{"formula": "clean GaN (10-10) facet", "case": "reaction C3H8(g) → CH(CH3)2* + H* (dissociative adsorption; CH(CH3)2 goes to the Ga atom and H to the N atom) at two top atoms that face each other across a trough (bare Ga and bare N), cell cross-section 1.32 nm² parallel to the surface", "xc": "r²SCAN+rVV10", "product-state bond length of the newly formed C–Ga bond [Å]": 2.00, "product-state bond length of the newly formed H–N bond [Å]": 1.02}